Computed values

fluorite-type cobalt disilicide by PET-MAD-S 1.6 (machine-learned potential) → lowest Γ-point phonon frequency excluding acoustic modes (imaginary reported as negative) 301.7 cm-1
Bi2 Ge1 S8 Sb2 Sn1 [P2] by MACE-MPA-0 (machine-learned potential) → lowest Γ-point phonon frequency excluding acoustic modes (imaginary reported as negative) -163.9 cm-1
hexagonal boron nitride, -1.5% biaxial (0001) strain at constant perpendicular cell length by rev-vdW-DF2 → lowest Γ-point phonon frequency excluding acoustic modes (imaginary reported as negative) 36.38 cm-1
tantalum disilicide [I4/mmm] by r2SCAN meta-GGA → lowest Γ-point phonon frequency excluding acoustic modes (imaginary reported as negative) 272.2 cm-1
KRbSn2O3 [R-3m], +1.6% biaxial strain in the (0001) plane by DFT-LDA → lowest Γ-point phonon frequency excluding acoustic modes (imaginary reported as negative) -83.32 cm-1
Al2 Ni1 [P3̄m1], under uniaxial strain of -1.6% in the [0001] direction by EAM (force field) → lowest Γ-point phonon frequency excluding acoustic modes (imaginary reported as negative) 161.6 cm-1
Mg3 Se1 Te2 [P3m1] by PBE+D3(BJ) → lowest Γ-point phonon frequency excluding acoustic modes (imaginary reported as negative) 31.03 cm-1
HfWTi2O8 [Pm] by SevenNet-0 (machine-learned potential) → lowest Γ-point phonon frequency excluding acoustic modes (imaginary reported as negative) -153.3 cm-1
Au1 Ge1 Li2 [F4̄3m], constrained to the Li₂AuSn lattice by PET-MAD-S 1.6 (machine-learned potential) → lowest Γ-point phonon frequency excluding acoustic modes (imaginary reported as negative) 77.02 cm-1
elemental silicon [C2/m], -0.8% isotropic strain within the (001) plane by modified Tersoff (force field) → lowest Γ-point phonon frequency excluding acoustic modes (imaginary reported as negative) 88.73 cm-1
Ni1 Ru1 [P4/mmm], under uniaxial strain of +3% in the [100] direction by DFT-LDA → lowest Γ-point phonon frequency excluding acoustic modes (imaginary reported as negative) 183.6 cm-1
Tl2CdGeTe4 [I-42m] by r2SCAN meta-GGA → lowest Γ-point phonon frequency excluding acoustic modes (imaginary reported as negative) 20.86 cm-1
NaSrP [P-62m], -1% biaxial strain in the (0001) plane by PET-MAD-S 1.6 (machine-learned potential) → lowest Γ-point phonon frequency excluding acoustic modes (imaginary reported as negative) 91.70 cm-1
zinc silicon nitride [R3m] by PET-OMat-S (machine-learned potential) → lowest Γ-point phonon frequency excluding acoustic modes (imaginary reported as negative) 175.6 cm-1
CaC2-type lutetium dicarbide [I4/mmm] by r2SCAN meta-GGA → lowest Γ-point phonon frequency excluding acoustic modes (imaginary reported as negative) 320.5 cm-1
O8 Si1 Sn1 Zn4 [F4̄3m] by rigid-ion Morse (force field) → lowest Γ-point phonon frequency excluding acoustic modes (imaginary reported as negative) 113.2 cm-1